{"compound": "rhombohedral Ba2BiSbO6", "system": "+2% biaxial strain in (0001), no Poisson relaxation", "method": "GLLB-SC", "calculated minimum direct energy gap [eV]": 4.187}
{"compound": "La2TeSeHF", "space_group": "Imm2", "method": "optB86b-vdW", "calculated VBM–CBM gap [eV]": 1.26}
{"compound": "Ca2BiI", "space_group": "R-3m, No. 166", "method": "optB88-vdW", "remark": "doubtful", "electron effective mass m* [m_e]": 0.39}
{"compound": "LuRuIrGa2", "space_group": "I-4m2, No. 119", "method": "PET-OMat-S (machine-learned potential)", "bulk modulus B0 [GPa]": 130}
{"compound": "hexagonal zirconium monoxide", "space_group": "P-62m, No. 189", "system": "[0001]–[1-100] shear strain: +5.4%", "method": "HSE03", "calculated VBM–CBM gap [eV]": 0.00}
{"compound": "hexagonal tungsten disilicide", "space_group": "P6_222, No. 180", "method": "PET-MAD-S 1.6 (machine-learned potential)", "wavenumber of the lowest-lying optical phonon at the Brillouin zone centre (negative if imaginary) [cm⁻¹]": 152.6}
{"compound": "MoNi4", "space_group": "I4/m, No. 87", "system": "-3% (001) biaxial strain", "method": "hybrid DFT (HSE06)", "D(E) averaged from about 0.2 eV below to about 0.2 eV above EF [states/eV per atom]": 0.665, "strain energy per atom [meV atom⁻¹]": 17.73, "avg. in-plane stress (+ = tension) [GPa]": -8.895}
{"compound": "Zn2SnSiN4", "space_group": "I-4, No. 82", "method": "DFT (r2SCAN)", "wavenumber of the lowest-lying optical phonon at the Brillouin zone centre (negative if imaginary) [cm⁻¹]": 162.1, "average ε∞": 5.695, "directionally averaged long-wavelength refractive index": 2.386}
{"compound": "BaZnInGa2", "space_group": "Imm2", "method": "hybrid DFT (HSE06)", "remark": "doubtful: it includes the strain energy of another functional's geometry", "ΔHf [eV per atom]": -0.42}
{"compound": "Ta6CN2", "space_group": "P312, No. 149", "method": "DFT-PBEsol", "remark": "without LO-TO splitting", "highest optical phonon frequency at Γ [cm⁻¹]": 701}
{"compound": "Sr2PtCoSi2", "space_group": "P-4m2", "method": "DFT-PBEsol", "second-order elastic constant C33 [GPa]": 28.85, "second-order elastic constant C44 [GPa]": 26.09, "Hill-averaged Poisson ratio": 0.174, "speed of sound (longitudinal, polycrystalline) [km s⁻¹]": 3.580, "transverse elastic wave velocity in the polycrystal [km s⁻¹]": 2.249, "θD^el [K]": 260.8}
{"compound": "Au3SnBi2", "space_group": "I4/mmm, No. 139", "method": "hybrid DFT (HSE06)", "D(E) averaged from about 0.2 eV below to about 0.2 eV above EF [states/eV per atom]": 0.413}